First-principles data

Hf2TiZrO8 in #82 | DFT-PBEsol | formation enthalpy: -3.49 eV atom⁻¹
ZrSeHI in #160 | r2SCAN+D3(BJ) | harmonic mean of the directional hole effective masses: 0.923 m_e
BaSi2 in P6/mmm | HSE12 | density of states N(E) averaged over approximately EF ± 0.4 eV: 0.428 states/eV per atom
CaIrP in #109 | r2SCAN+SOC | density of states N(E) averaged over approximately EF ± 0.2 eV: 0.368 states/eV per atom
Cs2TlCl5 in #107, (100)-oriented surface, thickness t = 19.3 Å | DFT-HSE06 | ionization energy: 7.99 eV
In3N2P in #1, Ge_N (site 3 of 4), 1 in every 8 substituted | r2SCAN0 | theoretical energy of the lowest unoccupied state relative to the highest occupied state: 0.000 eV
HgZn4S3Te2 in #160 | DFT-PBEsol (remark: without LO-TO splitting) | highest Γ-point phonon frequency: 320 cm^-1
stannite Cu2ZnGeS4 in I-42m, Ni substituting for Cu, 1 in 10 | vdW-DF-cx | M_tot per cell: 1 μB | maximum site-projected spin moment: 0.644 μB
Mg4Pd2Ag3 in #164, Zn_Mg (next to 7 Ag, 4 Mg and 3 Pd), 1 in every 16 substituted | DFT-r2SCAN | unit cell dimension a: 4.528 Å | c lattice constant: 8.510 Å | average distance from the impurity site to the 14 nearest atoms: 2.967 Å | volumetric strain based on volume per atom: -0.810 %
Cu3FeSe4 in #215 | DFT-HSE06 | maximum site-projected spin moment: 3.457 μB
Ga3NPSb in Cm | DFT-PBEsol | transverse wave speed cT in a polycrystalline solid: 2.844 km/s | Debye temperature ΘD from the average sound velocity: 353.8 K
Pt5Au4 in #139, (110)-oriented surface, thickness t = 12.0 Å | DFT-HSE06 | density of states N(E) averaged over approximately EF ± 0.2 eV: 0.580 states/eV per atom
Zn7Al in #225 | EV93 | density of states N(E) averaged over approximately EF ± 0.4 eV: 0.304 states/eV per atom
RuPtNi2 in #119 | DFT (LDA) (remark: doubtful: it includes the strain energy of another functional's geometry) | formation enthalpy: 0.02 eV atom⁻¹
Y5Pd4In in #123, (110)-oriented surface, thickness t = 4.9 Å | DFT-r2SCAN (remark: doubtful) | density of states N(E) averaged over approximately EF ± 0.2 eV: 0.622 states/eV per atom
Ir3Rh3Al8 in Pm | DFT (LDA) | theoretical band gap: 0.00 eV
KCuS in #62, (001)-oriented surface, thickness t = 12.4 Å | HISS | electron affinity: 2.30 eV
HfZr2Ni4Ge2Si2 in #71 | vdW-DF-C09 | density of states N(E) averaged over approximately EF ± 0.4 eV: 0.406 states/eV per atom
In2Al2NP3 in #156, (11-20)-oriented surface, thickness t = 9.6 Å | r2SCAN+D4 | electron affinity: 4.33 eV
MnIr3Al2 in P-3m1, Hg substituting for Al, 1 in 12 | r2SCAN+rVV10 | ΔE_sub: 3.99 eV
MoNi2Zn in P4/mmm, (110) surface, 11.1 Å film | BEEF-vdW | WF: 4.59 eV
La2Zn2In3 in P21/m, neutral La vacancy (12-fold site), 28-atom cell, from the pure elements | DFT-r2SCAN | E_f: 3.70 eV
Na2MnTeO6 in #146, Se_O (3-fold site), 1 in every 24 substituted | DFT-r2SCAN | unit cell dimension a: 5.190 Å | c lattice constant: 16.20 Å | average distance from the impurity site to the 2 nearest atoms: 2.413 Å | volumetric strain based on volume per atom: 4.489 %
CsRbMg2Bi2 in P4mm, neutral Rb vacancy, 24-atom cell, from the pure elements | DFT-PBEsol | E_f: 1.62 eV